Simulation summary

| crystal | system | theory | remark | result |
|---|---|---|---|---|
| amorphous InGaZnO_x (In/Ga/Zn molar ratio 10/1/1) | O atom (bonded to 3 In and 1 Ga; 3.54 Å from the defect) at an O vacancy holding two H (charge +2; as one H on metal and a hydroxyl; the missing O was bonded to 4 In; nearest metals In at 2.1 Å, In at 2.2 Å, In at 2.3 Å, In at 2.3 Å and In at 3.4 Å) | r2SCAN | not checked against measurements; a learned potential made the glass; without the cell's charged background, about 0.2 eV higher per unit of positive charge; with the core hole its sign may differ | initial-state O 1s core-level shift (CLS) from the mean O binding energy in the defect-free film 0.54 eV; ΔEB(O 1s, initial state) with respect to the same site in the defect-free cell 0.07 eV |
| an isolated pair of neutral K and Ir atoms | lowest electronic state found, positive if the Ir end is positive | scalar-relativistic r2SCAN | - | dipole moment μ at an interatomic distance of 2.2 Å -6.66 D |
| gaseous Zn(OtBu) | name: (tert-butoxo)zinc | B2GP-PLYP-D3(BJ)//ωB97X-D3(BJ) | not checked against measurements | ionisation energy (vertical) 8.08 eV; E(neutral) − E(anion) with both at the neutral equilibrium geometry 1.43 eV; EA (adiabatic) 1.64 eV; VDE (anion) 1.89 eV |
| an isolated pair of neutral Sb and Ta atoms | lowest electronic state found, classical scattering by the repulsive part of the potential, by centre-of-mass energy | scalar-relativistic CCSD(T) | not checked against measurements | momentum transfer cross-section σmt at a collision energy of 100 eV 5.66 Å² |